Calculated properties

acetylacetone (enol) adsorbed on fluorinated monoclinic ZrO2(-111), with 18.0 F per nm², molecular adsorbate, areal density 0.75 nm⁻²; r2SCAN+rVV10 (remark: the surface is metastable, as it has a lower form; a bond of the surface opens); d_min(O_ads-Zr_surf): 2.14 Å; shortest H···F hydrogen-bond distance (adsorbate O-H donor): 1.82 Å; largest O-H bond length change, adsorbed minus free molecule: -0.055 Å; largest C-O bond length change, adsorbed minus free molecule: 0.033 Å; largest adsorption-induced change in C-C bond length: -0.029 Å